{"formula": "trigonal SnB2O3F2", "sg": "P31m", "xc": "G0W0@r2SCAN", "smallest direct quasiparticle gap from G0W0 on top of r2SCAN [eV]": 7.49, "difference between the direct and fundamental band gaps (G0W0 from r2SCAN) [eV]": 0.21}
{"formula": "Na2Sr2Ti4VSi2O16(PO4)", "sg": "P1", "xc": "G0W0@r2SCAN", "smallest direct quasiparticle gap from G0W0 on top of r2SCAN [eV]": 5.13, "difference between the direct and fundamental band gaps (G0W0 from r2SCAN) [eV]": 0.08}